First-principles data

formula  space group  case  theory  remark  ΔE_f [eV/atom]  observed
rubidium fluorosilicate  Fm-3m  -  PBEsol+D3  -  -3.4  formation enthalpy -678.4 kcal/mol (298 K)
InGa5Al2P8  Cm  -  PBE+D4  doubtful: it includes the strain energy of another functional's geometry  -0.4  -
TaSiC2  P63mc  -  optB88-vdW  doubtful: it includes the strain energy of another functional's geometry  0.0  -
ScInN2  Cm  -  PET-MAD-S 1.6+D3(BJ) (machine-learned potential)  -  -1.1  -
Fe2Co2Ni intermetallic  I4mm  -  MACE-MPA-0 (machine-learned potential)  -  0.0  -
CdIn2GeO6  P-6m2  -  SevenNet-l3i5 (machine-learned potential)  -  -1.3  -
ordered WSe1.5Te0.5  Pmn21  -  PET-OMat-S (machine-learned potential)  doubtful: it includes the strain energy of another functional's geometry  -0.4  -
antimony sulfide iodide  Pnma  initial space group Pna21  PBE+D3(BJ)  -  -0.5  SbSI (phase not stated): formation enthalpy -25.4 kcal/mol (vapour pressure measurement)
fluorite-type Al2Cu  -  -  r2SCAN  doubtful: it includes the strain energy of another functional's geometry  -0.2  Al2Cu (I4/mcm): formation enthalpy -9.75 kcal/mol, or -0.141 eV/atom (298 K)
barium lead zirconium oxide (BaPbZr2O6)  Pmm2  -  LDA  -  -3.3  -
Ge2SiC3  P3m1  -  r2SCAN  -  0.2  -
titanium vanadium niobium sulfide (TiV2NbS8)  Cmm2  -  PBE  -  -1.0  -